According to r²SCAN, ScTi2Ru (Immm) has a wavelength of the reflectance dip of 420 nm and a reflectivity at the bottom of the spectral dip of 48 %.
At the r²SCAN+rVV10 level, TlHg6Se4Br5 (#87) shows a stiffness matrix element C11 of 41.3 GPa, a stiffness matrix element C12 of 21.0 GPa, a stiffness matrix element C13 of 18.4 GPa, a stiffness matrix element C33 of 34.5 GPa, a stiffness matrix element C44 of 5.7 GPa and a stiffness matrix element C66 of 10.2 GPa.
According to r²SCAN, Y2RuIrAl (Imm2) has a mean imaginary part of the interband dielectric function from 800 to 2500 nm of 34.
At the HSE level, MgCdGeCl6 (P42nm) shows a calculated electronic band gap of 4.26 eV.
According to r²SCAN, LuPt2B (#180) has a bulk modulus K of 182 GPa.
According to r²SCAN, MnFeAlSi (#47) has a principal component of the electric field gradient at the aluminum site of -1.85 ×10²¹ V/m², a quadrupole asymmetry parameter for aluminum of 0.00, a size of the Al NMR quadrupolar coupling CQ of 6.55 MHz, a frequency of the uppermost Al NQR line of 1.97 MHz, a principal component of the electric field gradient at the silicon site of 1.32 ×10²¹ V/m² and a quadrupole asymmetry parameter for silicon of 0.37.
At the r²SCAN level, WMo3 (#225) (remark: metallic, and in good metals electrons carry most of the heat) shows a Wiedemann–Franz estimate of κe at T = 300 K of 110 W/(m·K), a Pugh ratio (K/G) of 2.08, a vl of 6.13 km/s, a shear-wave speed cs of 3.32 km/s, an average speed of sound of 3.70 km/s, a θD of 440 K and a minimum lattice thermal conductivity κ_min of 1.1 W/(m·K).
At the r²SCAN + SOC level, Y2TiS5 (Pnma) shows a magnitude of the valence-band spin splitting of 0.00 meV, a linear spin-splitting coefficient for holes of 0.00 eV Å, a conduction band spin-splitting energy of 0.00 meV and a spin-splitting strength α in the conduction band of 0.00 eV Å.
According to r²SCAN+rVV10, C7H11NO3S (#9) has a density of states effective mass for electrons of 1.7 m₀, a conduction band effective density of states Nc at 300 K of 5.7e+19 per cm³, an energy distance from the lowest conduction band to the next of 0.17 eV, an effective hole mass of 5.8 m₀, a hole density-of-states effective mass of 9.1 m₀ and an effective density of states for holes at T = 300 K of 6.9e+20 per cm³.
According to r²SCAN+rVV10, Fr2AuO2 (#139) has a principal component of the electric field gradient at the francium site of 13.8 ×10²¹ V/m², a quadrupole asymmetry parameter for francium of 0.04, a principal component of the electric field gradient at the oxygen site of -9.41 ×10²¹ V/m², a quadrupole asymmetry parameter for oxygen of 0.03, a size of the O NMR quadrupolar coupling CQ of 5.83 MHz and a frequency of the uppermost O NQR line of 1.75 MHz.
According to r²SCAN, Pt4Cd3Al (P4/mmm) has a 5d-projected electron count per Pt site in the occupied bands of 9.3, an EF-referenced center of mass of the occupied Pt 5d partial DOS of -3.40 eV, a 4d-projected electron count per Cd site in the occupied bands of 10, an EF-referenced center of mass of the occupied Cd 4d partial DOS of -9.21 eV, a 3p-projected electron count per Al site in the occupied bands of 2.3 and an EF-referenced center of mass of the occupied Al 3p partial DOS of -5.15 eV.
At the r²SCAN+rVV10 level, Lu2Br3 (#12) shows an energy separation between the two highest valence bands of 0.27 eV.
At the r²SCAN level, K2MoAs2O9 (#14) shows a Pugh ratio (K/G) of 1.93, a vl of 4.25 km/s, a shear-wave speed cs of 2.35 km/s, an average speed of sound of 2.62 km/s, a θD of 310 K and a minimum lattice thermal conductivity κ_min of 0.79 W/(m·K).
According to r²SCAN, Na8CmO6 (#2) has an energy above hull (E_hull) of 30 meV atom⁻¹, a cohesive energy of 3.69 eV atom⁻¹, a ρ of 4.29 g/cm3, a M_tot of 6 μB per formula unit and a spin-orbit-corrected formation energy per atom of -1.738 eV atom⁻¹.
According to r²SCAN+U, Bi17W3O34 (P1) has a ⟨q_Bader⟩(Bi) of 1.91 e, a ⟨q_Bader⟩(W) of 3.13 e and a ⟨q_Bader⟩(O) of -1.23 e.
According to r²SCAN, ZrFe2P2 (#139) has a R at λ = 450 nm of 42 %, a R at λ = 550 nm of 44 %, a R at λ = 633 nm of 45 % and a R at λ = 650 nm of 46 %.
At the r²SCAN+rVV10 level, SBr4 (Ama2) shows a me*[010] of 0.81 m₀, a me* along a of 1.5 m₀ and a c-axis electron effective mass of 3.3 m₀.
At the r²SCAN shifted to the HSE06 gap level, Fr2CaH4 (I4/mmm) shows a threshold energy for direct absorption of 1 per micrometer of 3.72 eV, a calculated onset energy in excess of the band gap Eg of 0.03 eV, a threshold energy for direct absorption of 10 per micrometer of 4.51 eV, a direct optical absorption coefficient α at λ = 589 nm of 0.00 per μm and a photovoltaic efficiency limit of a 0.5 μm film from direct optical transitions of 0.5 %.
At the r²SCAN level, LaY2HfN4 (P2/m) shows a formation enthalpy of -1.77 eV atom⁻¹.
At the HSE level, RbNaAs2O6 (#15) shows a calculated direct gap Eg^dir of 5.01 eV and a calculated band gap with SOC of 4.98 eV.
According to r²SCAN+rVV10, Cr2GeVTe6 (#146) has a formation enthalpy of -0.31 eV atom⁻¹.
At the r²SCAN+rVV10 level, Cs3Al2As3 (#11) shows an energy above hull (E_hull) of 0.0 meV atom⁻¹, a cohesive energy of 3.13 eV atom⁻¹ and a ρ of 4.49 g/cm3.
According to r²SCAN, NiIrGa (#156) has a volume dependence of the magnetic moment, ∂ln m/∂ln V of 1.54 and a hydrostatic bulk modulus of 232 GPa.
At the r²SCAN+rVV10 level, Rb2NaTl3Br6 (#12) shows a mean energy of the filled bromine 4p states measured from the valence band edge of -1.34 eV.